{"formula": "amorphous Al2O3 with 7.2 OH per 100 Å² of surface", "case": "reaction O-[C3H9Si]* + Mo(MeCp)(CO)2(NO) → O-Mo(CO)2(NO)* + [C3H9Si]MeCp (Mo(MeCp)(CO)2(NO) = dicarbonyl(methylcyclopentadienyl)(nitrosyl)molybdenum) at a full inhibitor layer of (dimethylamino)trimethylsilane (bound by SiMe3(NMe2) + H* → SiC3H9* + C2H7N; 2.7 per nm²), less one molecule per cell,, lateral cell area: 1.11 nm²", "xc": "rev-vdW-DF2//r2SCAN+rVV10", "remark": "not checked against measurements; one patch of a glass that a learned potential made; the slab has a lower form", "energy of the transition state with respect to the separated reactants [eV]": 2.49, "ETS − EIS, with the adsorbed state as initial state (IS) [eV]": 3.16, "ΔEr for forming the adsorbed products from the non-interacting reactants [eV]": 1.55, "reaction energy including product desorption, relative to the separated reactants [eV]": 1.81}